Q: What does rev-vdW-DF2//r²SCAN+rVV10 give for the reaction O-H* + HfCl4 → O-HfCl3* + HCl at a full inhibitor layer of benzoic acid (bound by PhCOOH + OH* → C7H5O2* + H2O; 3.4 per nm²) on a-SiO2 (4.1 OH/nm²) (1.45 nm² supercell) (remark: not checked against measurements; one patch of a glass that a learned potential made; the slab has a lower form)?
A: The ΔE‡ relative to the separated reactants is 1.12 eV, the activation energy E_a referenced to the adsorbed state is 1.89 eV, the inhibitor-induced shift in transition-state energy (inhibited minus uninhibited surface, each at its best site) is 1.58 eV, the reaction energy from the separated reactants to the adsorbed products is 1.08 eV and the reaction energy from the separated reactants to the separated products is 0.60 eV.

Q: What does HSE06-D3(BJ)//r²SCAN+rVV10 give for the reaction [C6H6N]* + ZrCl4 → Cl* + [C6H6N]ZrCl3 at a full inhibitor layer of aniline (bound by aniline + OH* → C6H6N* + H2O; 4.2 per nm²) on a-HfO2 (6.7 OH/nm²) (1.19 nm² supercell) (remark: not checked against measurements; one patch of a glass that a learned potential made)?
A: The ΔE‡ relative to the separated reactants is 0.59 eV, the activation energy E_a referenced to the adsorbed state is 1.31 eV, the reaction energy from the separated reactants to the adsorbed products is -1.07 eV and the reaction energy from the separated reactants to the separated products is 0.03 eV.

Q: What does rev-vdW-DF2//r²SCAN+rVV10 give for the reaction [C8H20NSi]* + HfCp(NMe2)3 → NMe2* + [C8H20NSi]Hf(C5H5)(NMe2)2* (HfCp(NMe2)3 = (cyclopentadienyl)tris(dimethylamido)hafnium) at a full inhibitor layer of butyl(dimethylamino)dimethylsilane (bound by SiMe2(nBu)(NMe2) → SiC8H20N* + ½ H2; 1.9 per nm²) on clean Ru(0001) (1.57 nm² supercell) (remark: not checked against measurements; from a constrained structure, not a true saddle)?
A: The ΔE‡ relative to the separated reactants is 2.37 eV and the activation energy E_a referenced to the adsorbed state is 3.05 eV.

Q: What does optB88-vdW//r²SCAN+rVV10 give for the reaction Al(iBu)3 → C12H26Al* + H* (by C-H scission; Al(iBu)3 = triisobutylaluminium) at a full inhibitor layer of butanethiol (bound by BuSH → C4H9S* + ½ H2; 6.1 per nm²) on clean W(110) (1.48 nm² supercell) (remark: not checked against measurements; from a constrained structure, not a true saddle)?
A: The ΔE‡ relative to the separated reactants is 4.60 eV, the activation energy E_a referenced to the adsorbed state is 5.37 eV and the inhibitor-induced shift in transition-state energy (inhibited minus uninhibited surface, each at its best site) is 6.69 eV.